AlS (C2/m)
functional: TASK
electron effective mass: 0.50 m₀

rhombohedral TlO$_{3}$Br (R3m, #160)
functional: BEEF-vdW
electron effective mass: 0.73 m₀

monoclinic Sc$_{2}$AlInN$_{4}$ (Pm, #6)
functional: r2SCAN meta-GGA
electron effective mass: 0.34 m₀

monoclinic SnGeS$_{2}$Se$_{2}$ (P2$_{1}$/m, #11)
functional: r2SCAN meta-GGA
remark: doubtful
electron effective mass: 0.38 m₀

triclinic KAgReBrCl$_{5}$ (P1, #1)
functional: r2SCAN meta-GGA
remark: doubtful
electron effective mass: 1.89 m₀

monoclinic BaSrSn$_{3}$O$_{8}$ (Cm, #8)
functional: N12
electron effective mass: 0.39 m₀

monoclinic GaAl$_{4}$PAs$_{4}$ (Cm, #8)
functional: rSCAN
remark: doubtful
electron effective mass: 0.34 m₀

SbSeO (C2), sheet, 4 layers
functional: r2SCAN+D3(BJ)
electron effective mass: 0.57 m₀

monoclinic Sr$_{2}$CaV$_{2}$O$_{8}$ (Cm, #8)
functional: vdW-DF3-opt2
remark: doubtful
electron effective mass: 2.04 m₀

monoclinic YSc$_{3}$Al$_{2}$N$_{6}$ (Cm, #8)
functional: r2SCAN meta-GGA
electron effective mass: 0.33 m₀

trigonal HgSnSe (P3m1, #156)
functional: TASK
electron effective mass: 0.25 m₀

BaSrMgS2I2 (I4mm)
functional: GGA-PBEsol
electron effective mass: 0.45 m₀

Pb2SrCaTe4 (P2/m)
functional: HSE06 hybrid DFT
electron effective mass: 0.21 m₀

monoclinic Hf$_{2}$ZrS$_{2}$Se$_{4}$ (C2/m, #12)
functional: rVV10
remark: doubtful
electron effective mass: 0.52 m₀

Na2Li4W3O12 (P-1)
functional: vdW-DF3-opt2
electron effective mass: 0.75 m₀

orthorhombic yttrium orthoaluminate (Imma, #74)
functional: vdW-DF-cx
electron effective mass: 0.76 m₀

rhombohedral ZnHfO$_{3}$ (R$\bar{3}$, #148)
functional: rMS-RPBEl
electron effective mass: 0.41 m₀

tetragonal BaSrW$_{2}$O$_{8}$ (I$\bar{4}$m2, #119)
functional: GGA-PBEsol
electron effective mass: 1.06 m₀

orthorhombic Al$_{4}$PAsSb$_{2}$ (Amm2, #38)
functional: r2SCAN meta-GGA
electron effective mass: 0.22 m₀

monoclinic Mo$_{2}$S$_{2}$SeTe (C2/m, #12), sheet, 3L
functional: DFT-LDA
electron effective mass: 0.59 m₀

Au2SeCl2 (P-1)
functional: r2SCAN meta-GGA
remark: doubtful: the gap is so narrow that the bands may be inverted
electron effective mass: 0.60 m₀

Sr2SnS3 (C2/c)
functional: PBEsol+D3(BJ)
remark: doubtful
electron effective mass: 0.57 m₀

monoclinic Mg$_{2}$CdZnO$_{4}$ (Cm, #8)
functional: r2SCAN meta-GGA
electron effective mass: 0.26 m₀

rhombohedral MgBiO$_{3}$ (R$\bar{3}$, #148)
functional: MS0
electron effective mass: 0.63 m₀

trigonal TiP$_{2}$O$_{6}$F$_{2}$ (P$\bar{3}$m1, #164)
functional: r2SCAN+D3(BJ)
remark: doubtful
electron effective mass: 1.48 m₀

CrCl2I (Cmcm)
functional: rVV10
remark: not the ground state; doubtful
electron effective mass: 0.45 m₀

monoclinic Ca$_{3}$HfZr$_{2}$N$_{6}$ (C2/m, #12)
functional: r2SCAN+rVV10
remark: doubtful
electron effective mass: 0.29 m₀

orthorhombic KNa$_{7}$O$_{4}$ (Imm2, #44)
functional: r2SCAN meta-GGA
electron effective mass: 0.36 m₀

K2CdGeSeS3 (Cm)
functional: r2SCAN meta-GGA
electron effective mass: 0.56 m₀

BaSr3S4 (P4/mmm)
functional: PBEsol+D3(BJ)
remark: doubtful
electron effective mass: 0.40 m₀

monoclinic MgBeCd$_{2}$Te$_{4}$ (Cm, #8)
functional: OFR2
electron effective mass: 0.13 m₀

trigonal Al$_{4}$AsSb$_{3}$ (P3m1, #156)
functional: GGA-PBEsol
remark: doubtful: the gap is so narrow that the bands may be inverted
electron effective mass: 0.11 m₀